DFT results

| Formula | Space group | System | measured | Method | Result |
|---|---|---|---|---|---|
| Ag$_{2}$BeS$_{4}$Sn | I$\bar{4}$2m, no. 121 | - | - | HSE06 with spin-orbit coupling where it matters, at 300 K | density of states effective mass of holes calculated with the HSE06 hybrid functional 1.62 m_0 |
| orthorhombic lutetium molybdate | - | $\mathrm{Co_{Lu}}$ defect | - | r²SCAN, against HSE06's band edges | donor level below the CBM 4.18 eV; acceptor ionisation energy (E$_{A}$ − E$_{V}$) 2.76 eV; min(E$_{T}$ − E$_{V}$, E$_{C}$ − E$_{T}$) for the deepest defect level 2.73 eV |
| rock-salt calcium sulfide(100) surface | - | sites: 1 | - | RPA, on RPBE's structures | E$_{ads}$(H) from the RPA 2.09 eV |
| OTi$_{4}$Zn$_{2}$ | C2/m, no. 12 | - | - | r2SCAN | cell volume per atom 14 A^3/atom |
| Ag$_{2}$CdSe$_{2}$SnTe$_{2}$ | Fmm2, no. 42 | $\mathrm{V_{Te}}^{0}$ defect, tellurium chemical potential at its upper limit | - | r²SCAN+rVV10 | E$_{form}$ 1.4 eV |
| TbNi6Si4 | P-6m2 | - | - | r2SCAN | incompressibility 187 GPa |
| Ca$_{2}$HgSe$_{4}$Zn | I$\bar{4}$2m, no. 121 | - | - | r2SCAN | calculated bandgap 1.5 eV |
| rock-salt HgTe | Fm-3m | - | HgTe (cubic, F-43m): formation enthalpy -32.2 kJ/mol, or -0.167 eV/atom (298 K) | r²SCAN+rVV10 | E$_{f}$ -0.1 eV per atom |